Tungsten on the indium site next to lithium on the zinc site (W_{In}–Li_{Zn}) in InGaZnO4 (space group P2/m) (Ga and Zn ordered in rows, charge +1, spin 1/2, on the In site with 6 O at a mean 2.19 Å, about C1 symmetry, nucleus: In with 6 O at 2.13 to 2.29 Å, 3.34 Å from the atom with the most spin) was studied in HSE06 (remark: sensitive to the k-mesh; the isotropic part lacks core polarization), where its A_iso(¹¹⁵In) equals 404 MHz and its anisotropic ¹¹⁵In hyperfine interaction constant b (A∥ = a + 2b) equals 5.89 MHz.

Within r2SCAN, hydrogen in an interstitial position next to chlorine on the selenium site (H_{i}–Cl_{Se}) in ZnSe (charge 0, C2v symmetry, local vibrational mode: the 3rd highest of 4, a bend or wag of H across its bonds to Zn and Zn) is found to have a harmonic frequency shift on replacing the defect's hydrogen with deuterium of -175.9 cm⁻¹ and a H/D wavenumber ratio in the harmonic approximation on deuteration of the defect of 1.400.

Within HISS, phosphorus on the silicon site (P_{Si}) in ZrSiO4 (space group I4_1/amd) (total magnetization (μB): 1 for q = 0, 0 for q = -1, metastable minimum for q = 0) (remark: one charge is never the lowest (negative U); it has rearranged away from the named sites; a lower electronic state was found; one vibration describes it poorly; such values missed their lab check) is found to have a Huang-Rhys parameter for charge state 0, from the relaxed geometry of charge state -1 of 40, an effective mode energy in charge state 0, one-dimensional 0/-1 configuration coordinate of 75 meV, a Huang-Rhys parameter for charge state -1, from the relaxed geometry of charge state 0 of 42, an effective mode energy in charge state -1, one-dimensional 0/-1 configuration coordinate of 55 meV and a free-to-bound emission linewidth at 0 K (hole capture in charge state -1) of 0.58 eV.

CCHCH2CHCCHCH2CO* → CCHCH2CHCCHCHCO* + H* on Pt(111) was studied in rev-vdW-DF2 (remark: this method missed its lab check), where its intrinsic activation energy of the surface step, from the adsorbed reactant equals 0.84 eV.

Phosphorus on the tellurium site next to arsenic on the tellurium site (P_{Te}–As_{Te}) in CdTe (charge +2, C1 symmetry, local vibrational mode: the highest of 5 found about its light atoms, mainly a stretch of As-P) was studied in r2SCAN (remark: the defect has a further local mode, which wasn't calculated), where its kinetic energy distribution (KED) fraction for the P atom in the defect equals 0.72, its mode kinetic energy fraction on As at 2.33 Å from the defect's P equals 0.27 and its displacement angle θ relative to ⟨111⟩ (defect P) equals 18 °.

Within RPBE//rev-vdW-DF2, the reaction Sc(Me-amd)Cp2* → ScCp2* + Me-amd* on Al/Sc-terminated Al3Sc(111) precovered with 6.9 CH3 per nm² (2.03 nm² cell, Me-amd: N,N'-dimethylacetamidinate) (remark: the layer rearranges into a higher form than its reference, and a lower one may exist; DFT didn't follow the whole path; the reactant is unbound in this method, so this means little) is found to have an intrinsic activation energy of the surface step, from the adsorbed reactant of 4.28 eV.

Within LAK on r2SCAN geometries, an O atom (neighbours In at 2.06 Å (which has 4 O), In at 2.09 Å (5 O), In at 2.10 Å (6 O); 2.94 Å from the defect) at an O vacancy with one H 2.6 Å away (charge -1; as H on metal; the missing O was bonded to 4 In; the metals nearest to the vacant site are In at 1.8 Å, In at 2.1 Å, In at 2.3 Å, In at 3.0 Å and In at 3.9 Å) in amorphous In2O3 (remark: such values missed their lab check; a learned potential made the glass; it may ionize in a larger cell; metals trap two of the electrons, and in HSE06 such forms are almost never as stable as charge +1; the sign means little, as η is near 1) is found to have a NQCC C_Q for ¹⁷O of -4.14 MHz and an asymmetry parameter of the nuclear quadrupole interaction of 0.99.

A recoiling Ga atom in GaP (space group F-43m) (bonded to 4 P, 144-atom cell at 0 K, kicked along [-1 0.15 0.55], 46° from pointing at a bonded neighbour, on a line that passes 1.1 Å from the P atom 4.4 Å ahead) was studied in r2SCAN molecular dynamics, where its max. KE of any other atom (E_PKA = 6.91 eV) equals 1.2 eV, its max. KE of any other atom (E_PKA = 8.29 eV) equals 1.3 eV, its max. KE of any other atom (E_PKA = 9.95 eV) equals 1.6 eV, its max. KE of any other atom (E_PKA = 11.9 eV) equals 1.6 eV, its max. KE of any other atom (E_PKA = 14.3 eV) equals 2.2 eV and its max. KE of any other atom (E_PKA = 17.2 eV) equals 2.6 eV.